Computed values

gas-phase dissociation InCl2(OSiMe3) → InCl(OSiMe3) + Cl by PBE0-D3(BJ)//ωB97X-D3(BJ) (remark: not checked against measurements) → bond dissociation energy D_0 3.69 eV
cleavage of CCCCC* into CCC* and C2* on δ-Ni2Si(100) terminated by Ni (axis convention b < a < c) by harmonic transition-state theory on rev-vdW-DF2 (remark: this method missed its lab check on barriers; the surface itself rearranges) → 200 °C forward rate constant, log10(k/s⁻¹) -2.9, 300 °C forward rate constant, log10(k/s⁻¹) -0.3, 400 °C forward rate constant, log10(k/s⁻¹) 1.6, log10 of the backward rate constant in site⁻¹ s⁻¹ at 300 °C and unit coverages 2.5
interstitial Cl in amorphous In-Ga-Zn oxide (In:Ga:Zn = 2:2:1), at a site where it rests at charge -1 as a chloride ion, with Cl bonded to In at 2.60 Å, In at 2.61 Å, In at 2.65 Å, In at 2.86 Å, Fermi level at the conduction band minimum, against ½Cl2 by DFT (r2SCAN) (remark: a learned potential made the glass; not checked against measurements; one site in one model) → charged-state formation energy (q = -1) -0.82 eV
splitting of the B–O bond of BF2-OSi(OH)3 (a molecular model of borosilicate glass) on reaction with H3PO4 in water, 3 further explicit waters, etchant at 1 mol/L, an alternative to the lowest path found, associative path by ωB97M-V/SMD//B3LYP-D4 (remark: this method missed its lab check; rough, as a constrained structure stands in for a saddle) → ΔG‡ at 25 °C (maximum rise in G from the reactants or any prior minimum) 77.6 kJ mol⁻¹
transition state of the gas-phase reaction Ti(N(CH3)2)4 + Si(NH2)4 → Ti(NHSi(NH2)3)(N(CH3)2)3 + HN(CH3)2, singlet path; second reactant: a molecular model of an amino group; surface modeled: silicon nitride by ωB97X-D3(BJ) (remark: another of the model's groups binds in the highest saddle, which may lie too low) → distance between the Ti and N atoms of the bond being broken 2.24 Å, MBO of the breaking Ti–N bond 0.48, distance between the H and N atoms of the bond being broken 1.23 Å, MBO of the breaking H–N bond 0.48, length of the developing titanium–nitrogen bond 2.29 Å, Mayer bond order (MBO) of the Ti–N bond being formed 0.45
wurtzite GaN in P63mc, Ge on the N site, net spin 1 μB at charge +4 and 2 μB at charge +3, in a metastable form at charge +4 by hybrid DFT (HSE06) (remark: it has rearranged away from the named sites; one charge is never the lowest (negative U); the same atoms are lower as another defect; the spin is unsure; a lower electronic state was found; one vibration describes it poorly; from an extrapolated curve; such barriers missed their lab check, and real ones can be far lower) → ΔEb for electron capture, q = +4 (classical, from potential energy curves along the configuration coordinate) 0.53 eV
bare Ru(0001) surface, reaction Ru(cymene)(chd) → Ru(cymene)* + chd* (Ru(cymene)(chd) = (1,3-cyclohexadiene)(p-cymene)ruthenium), 1.01 nm² cell, gas at 10 Pa by transition-state theory on rev-vdW-DF2//r2SCAN+rVV10 (remark: this method missed its lab check on sticking probabilities; a higher saddle may lie on the way; crowded by its periodic images; the adsorbed molecule has a nearly broken bond) → log10 of net reaction events per site per second at 150 °C, disregarding competing reactions 4.2, log10 of net reaction events per site per second at 250 °C, disregarding competing reactions 4.1, log10 of net reaction events per site per second at 350 °C, disregarding competing reactions 4.1, log10 of net reaction events per site per second at 450 °C, disregarding competing reactions 4.0
amorphous indium-zinc oxide (1:1 In:Zn), O atom (bonded to 1 In and 2 Zn; 2.22 Å from the defect) at an O vacancy (charge +2; the missing O was bonded to 3 In and 2 Zn; nearest metals In at 2.0 Å, In at 2.4 Å, Zn at 2.5 Å, Zn at 2.7 Å and In at 2.7 Å) by DFT (r2SCAN) (remark: not checked against measurements; a learned potential made the glass; without the cell's charged background, about 0.2 eV higher per unit of positive charge; with the core hole its sign may differ) → initial-state chemical shift of the O 1s binding energy from its mean in the defect-free film -0.09 eV, defect-induced initial-state shift in the O 1s binding energy of the same atom 0.25 eV
gaseous GeH2(NHMe2)⁻, doublet, in loosely held pieces, anion of: (dimethylamine)dihydridogermanium by ωB97X-D3(BJ) → shortest Ge–H distance 1.620 Å, R_Ge–N 3.872 Å
4-atom silver nucleus on the clean InP(110) surface, unreacted with the surface by DFT (PBEsol) (remark: the same calculation in r2SCAN+rVV10 missed its lab check; an atom lies within the surface; the flat form isn't level) → energy of the heaped or upright form less the flat-lying form -0.20 eV
gas-phase ligand-exchange reaction TaI5 + AlCl3 → TaClI4 + AlCl2I by collision-limit rate theory on CCSD(T)//ωB97X-D3(BJ) (remark: not checked against measurements; no saddle was found, and the real rate may be far lower) → log10 of an upper limit on the rate constant (cm³ molecule⁻¹ s⁻¹) at 100 °C in the high-pressure limit -9.8, log10 of an upper limit on the rate constant (cm³ molecule⁻¹ s⁻¹) at 200 °C in the high-pressure limit -9.7, log10 of an upper limit on the rate constant (cm³ molecule⁻¹ s⁻¹) at 300 °C in the high-pressure limit -9.7, log10 of an upper limit on the rate constant (cm³ molecule⁻¹ s⁻¹) at 400 °C in the high-pressure limit -9.6
polar orthorhombic (Pca21) Hf0.5Zr0.5O2 with Ga on 6.25% of the cation sites and F on 3.12% of the anion sites, stress-free, one quasi-random Hf15Zr15Ga2O62F2 cell, uniform polarization reversal through the tetragonal structure by DFT-LDA (remark: the same calculation in r2SCAN+rVV10 missed its lab check; the tetragonal structure is distorted; real films switch at far lower fields) → intrinsic coercive field from max. dE/dP along the path, forward switching 12.4 MV/cm, intrinsic Ec from the steepest slope of the path (backward) 8.8 MV/cm
a 5-layer stack of BN in Ab Bc Ca Ab Ca stacking, sites lettered from the bottom, anions in capitals by optB86b-vdW (remark: not checked against measurements) → lattice constant (fixed at the monolayer value) 2.510 Å, interlayer binding energy per van der Waals gap 25.52 meV Å⁻², change in electrostatic potential from the bottom vacuum to the top vacuum 291.8 mV, P_2D (out of plane, positive upward) 2.584 pC/m
single Mo atom on free-standing monolayer 1H-WS2 with one S of the top layer substituted by O by HSE06+rVV10 on r2SCAN+rVV10 geometries (remark: not checked against measurements; assumes that the spin changes freely; a lower state that displaces an atom of the sheet isn't counted) → activation energy for penetration of the sheet from its lowest-energy site 3.61 eV
amorphous indium-gallium oxide (1:5 In:Ga), Ga atom (bonded to 5 O; 3.21 Å from the defect) at interstitial H (charge -1; as a hydroxyl; nearest metals Ga at 2.3 Å, Ga at 2.4 Å, In at 2.6 Å, Ga at 2.8 Å and Ga at 3.0 Å) by LAK on r2SCAN geometries (remark: such values missed their lab check; a learned potential made the glass; metals trap two of the electrons, and in HSE06 such forms are almost never as stable as charge +1; the sign means little, as η is near 1) → C_Q (e²qQ/h) of ⁷¹Ga -13.9 MHz
zinc-blende GaAs, H in an interstitial position adjacent to O on the As site, in its lowest form at each charge by hybrid DFT (HSE06) → (2+/0) transition level above the valence band 0.42 eV, pressure coefficient of ε(+2/0) − EV -72 meV/GPa, pressure coefficient of the energy separation from the (+2/0) level up to the CBM 190 meV/GPa
I-substituted CoSi2(111) (Si-terminated, one Si → I, site depth 6.1 Å) by rev-vdW-DF2 → I height above the topmost atoms of the clean surface -5.91 Å, shift of I from its lattice site 0.18 Å, r(I–nearest Co) 2.41 Å, r(I–nearest Si) 2.82 Å, QTAIM charge of I -0.03 e, largest atomic displacement in the host lattice 0.29 Å
a-InGaZnO (In:Ga:Zn = 5:1:3), O atom (neighbours In at 2.12 Å (which has 6 O), In at 2.12 Å (4 O), In at 2.14 Å (4 O), In at 2.23 Å (6 O); 2.61 Å from the defect) at an O vacancy (charge +1; the missing O was bonded to 4 In; nearest metals In at 2.0 Å, In at 2.3 Å, In at 2.4 Å, In at 2.6 Å and In at 3.7 Å) by LAK on r2SCAN geometries (remark: a learned potential made the glass; it may ionize in a larger cell; this form is never the stable one in HSE06) → l = 0 component of the spin population in the atom's PAW augmentation sphere 0.008 electrons, on-site p spin magnetisation within the PAW radius 0.064 electrons
gaseous Ni(acac)⁻, triplet, anion of: (acetylacetonato)nickel by B2GP-PLYP-D3(BJ)//ωB97X-D3(BJ) (remark: the singlet is spin-contaminated, so the true gap is probably about twice this) → E(singlet) − E(triplet) 0.19 eV
aqueous reaction with reactants Si(CH3)(OSiH3)3 and HF and products CH4 and SiF(OSiH3)3, undissociated molecules at 1 mol/L in pure water, no explicit solvent by LC-ωPBE-D3(BJ)/SMD//B3LYP-D4 (remark: checked against only a few measurements; the continuum hydrates HF too weakly) → free-energy change ΔG from reactants to products at 25 °C -120.0 kJ mol⁻¹
amorphous InGaZnO4 with a low mass density of 5.53 g cm⁻³, O atom (bonded to 1 In, 1 Ga and 2 Zn at 1.84 to 2.29 Å), defect-free, quenched sample 6 by LAK on r2SCAN geometries (remark: such values missed their lab check; a learned potential made the glass) → C_Q(¹⁷O) -2.82 MHz
amorphous In-Ga-Zn oxide (In:Ga:Zn = 2:1:2), O atom (bonded to 3 In and 1 Zn at 2.00 to 2.61 Å), defect-free, quenched sample 3 by HSE06 on r2SCAN geometries (remark: such values missed their lab check; a learned potential made the glass) → C_Q(¹⁷O) 3.44 MHz
aqueous-phase NH4⁺, singlet by ωB97M-V/SMD//B3LYP-D4 with 12 explicit outer waters → average total IAO charge on the outer-sphere water molecules 0.18 e
diamond cubic Si in Fd-3m, Zn on Si's site, net spin 1 μB at charge -1 and 0 μB at charge -2 by DD-r2SCAN (remark: this level is far from its measurements; such values missed their lab check) → Eem^vert (e⁻ capture, initial q = -1) 0.37 eV, vertical optical ionization energy, electron to the conduction band, initial charge state -2 0.62 eV, vertical photoluminescence energy for hole capture at charge -2 0.53 eV, vertical optical ionization energy, hole to the valence band, initial charge state -1 0.78 eV
W(C2H4)Cl4 adsorbed on W(110) by optB88-vdW//rev-vdW-DF2 (remark: the same calculation in rev-vdW-DF2 missed its lab check; some starts fell apart, so it may be short-lived) → formation energy relative to W(s), CH4(g), HCl(g) and H2(g) -4.41 eV
gas-phase dissociative ionization e⁻ + SiH(NEt2) → SiH + NEt2⁺ (rearranged) + 2 e⁻ by B2GP-PLYP-D3(BJ)//ωB97X-D3(BJ) (remark: not checked against measurements) → thermochemical onset at 0 K 9.10 eV
polar orthorhombic (Pca21) HfO2 with Mn on 6.25% of the cation sites and compensating vacancies on 3.12% of the O sites, stress-free, one quasi-random Hf30Mn2O62 cell, lowest unconstrained path found for polarization reversal in 32 formula units by r2SCAN+rVV10 → volume per cation at the transition state 32.89 Å^3, calculated band-gap energy (at the transition state) 2.17 eV
gas-phase reaction MoO2F2 + NH3 → MoO2F(NH2) + HF by ωB97M-V//PBE0-D3(BJ) (remark: not checked against measurements; the barrier from the reactants' complex may be much higher) → enthalpy of activation at 298 K (one step, relative to separated reactants) 42.2 kJ mol⁻¹, one-step Gibbs activation energy at 298 K and 1 bar with respect to the free reactants 86 kJ mol⁻¹, one-step Gibbs activation energy at 500 K and 1 bar with respect to the free reactants 116 kJ mol⁻¹, one-step Gibbs activation energy at 700 K and 1 bar with respect to the free reactants 145 kJ mol⁻¹
cyclo[C(CHCH)CHCHCHCH]* on Rh(111) by RPBE//rev-vdW-DF2 (remark: the same calculation in rev-vdW-DF2 missed its lab check) → energy of formation from CH4(g) and H2(g) 8.30 eV
Mo((CH3)3CN) adspecies on the Si-terminated (110) surface of Mo5Si3 by RPBE//rev-vdW-DF2 (remark: the same calculation in rev-vdW-DF2 missed its lab check) → formation energy relative to Mo(s), CH4(g), NH3(g) and H2(g) 4.42 eV
third transition state in the aqueous cleavage of the Si-N bond of Si(NH2)3-NHSi(NH2)3 (a cluster model of silicon nitride) by acid hydrolysis with H3O⁺, 3 further explicit waters, etchant at 1 mol/L, associative path; at this point: H transfer by ωB97M-V/SMD//B3LYP-D4 → Wiberg bond order (WBO) of the silicon–nitrogen bond to the leaving group 0.74, partial charge on the central Si from IAO population analysis 1.73 e, IAO partial charge of the leaving nitrogen atom -1.19 e
amorphous Si3N4 with 4.3×10¹⁴ cm⁻² NH2 and 4.3×10¹⁴ cm⁻² NH, reaction N-H* + SiMe2(nBu)(NMe2) → N-SiMe2(nBu)* + HNMe2 (SiMe2(nBu)(NMe2) = butyl(dimethylamino)dimethylsilane), 2.33 nm² cell, gas at 10 Pa by transition-state theory on rev-vdW-DF2//r2SCAN+rVV10 (remark: this method missed its lab check on sticking probabilities; its edge-sharing tetrahedra may be unusually reactive; one patch of a glass that a learned potential made; the slab has a lower form) → kB T² d ln k/dT for the reaction from the adsorbed state at 250 °C 1.30 eV, log10[k(250 °C)/s⁻¹] for the adsorbed precursor state reacting -1.2, lg(k_rev/s⁻¹), T = 250 °C -2.9, log10 of the probability of reaction per gas-surface collision at 250 °C -14.3